- ligand substitution [VO(H2O)5]²⁺ + HPO4²⁻ ⇄ [VO(HPO4)(H2O)4]⁰ + H2O in aqueous medium, ligand, in any protonation state: phosphate: ωB97M-V/SMD//B3LYP-D4 with 12 explicit outer waters (remark: this method missed its lab check; the method's mean absolute error on like measurements is 2.5 log units; a structure keeps a stray imaginary mode) lg K for complex formation at 25 °C 6.6, standard free energy of reaction (ΔG°_r, 25 °C) -37.4 kJ/mol
- the aqueous equilibrium [CoI(H2O)5]⁺ + I⁻ ⇌ [CoI2(H2O)4] + H2O: ωB97M-V/SMD//B3LYP-D4 with no outer waters (remark: this method missed its lab check; the method's mean absolute error on like measurements is 9.3 log units) lg K for complex formation at 25 °C 1.0, standard free energy of reaction (ΔG°_r, 25 °C) -5.6 kJ/mol
- [Ce(H2O)8]³⁺(aq) + C4H5NO4²⁻(aq) ⇌ [Ce(C4H5NO4)(H2O)6]⁺(aq) + 2 H2O, ligand, in any protonation state: L-aspartate: ωB97M-V/C-PCM//B3LYP-D4 with no outer waters (remark: the same calculation in ωB97M-V/SMD missed its lab check) lg K for complex formation at 25 °C 32.0
- the aqueous equilibrium [Ce(C5H7O2)(H2O)7]²⁺ + C5H7O2⁻ ⇌ [Ce(C5H7O2)2(H2O)4]⁺ + 3 H2O, ligand, in any protonation state: acetylacetonate: ωB97M-V/C-PCM//B3LYP-D4 with no outer waters (remark: the same calculation in ωB97M-V/SMD missed its lab check) lg K for complex formation at 25 °C 14.3